DFT results

We ran r2SCAN on copper at the Σ3 (111)[1-10] symmetric tilt grain boundary in fcc iridium (one solute atom per 0.77 nm²) (remark: not checked against measurements) and found that its free-surface segregation energy from a substitutional site in bulk Ir (negative if bound) (solute at its most stable site on either fracture surface) is -0.34 eV.